Computed values

According to r2SCAN, FeCo (Fd-3m) has a mass density of 8.40 g/cm³, an energy above the convex hull of competing phases of 120 meV/atom, an atomisation energy per atom of 4.79 eV atom⁻¹ and a density of states at the Fermi energy of 0.64 per eV per atom. Experimentally, FeCo (phase not stated) has a density of 8.3 g/cm³ (Permendur, nominal 50% Co).